DFT results

HSE06 predicts that NaAg2Mg2Ga3S8 in P-4 has a theoretical electronic band gap of 2.96 eV.
HSE06 gives AgIn15Sn16O56 in R-3m a theoretical electronic band gap of 0.76 eV.
r2SCAN predicts that LuZn8Co15S32 in R3m has a theoretical electronic band gap of 0.62 eV.
r2SCAN+rVV10 predicts that AcAt3 in P63/m has a theoretical electronic band gap of 2.83 eV.